Simulation summary

Calculations on NaInRuH₆ [P312] with r2SCAN yield a static dielectric constant ε0 of 12.
Calculations on Ba₂MgCaSe₄ [P2/m] with r2SCAN yield a static dielectric constant ε0 of 17.
With PBEsol, we obtain for InGa₂P₃ [Cmc2₁] (biaxial ε∥ = +1.2%, (100) plane) (remark: doubtful) a static dielectric constant ε0 of 13.
Calculations on ordered Mg₀.₅Cd₀.₅Se [Pc] with r2SCAN yield a static dielectric constant ε0 of 10.
With PBEsol, we obtain for BaBi₂ZrO₆ [R3̄] (P = 4.5 GPa) a static dielectric constant ε0 of 48.
With r2SCAN, we obtain for NaLiZrF₆ [P312] a static dielectric constant ε0 of 7.
With PBEsol, we obtain for ScGaAlN3 [Imm2] a static dielectric constant ε0 of 51.
With PBEsol, we obtain for MgCd2Be2Te5 [I-4m2] (+2.25% shear strain between [001] and [110]) a static dielectric constant ε0 of 10.
With PBEsol, we obtain for SrGeSeO₆ [P312] (keeping the SrGeTeO₆ lattice) a static dielectric constant ε0 of 12.
Calculations on Zn₃Se₂Te [Imm2] (biaxial ε∥ = +3%, (001) plane) with r2SCAN yield a static dielectric constant ε0 of 10.
Calculations on gallium(III) selenide [I4₁md] (biaxial ε∥ = +2.4%, (001) plane) with PBEsol yield a static dielectric constant ε0 of 9.
With r²SCAN+D3(BJ), we obtain for Sr₂SeH₂ [I4/mmm] a static dielectric constant ε0 of 12.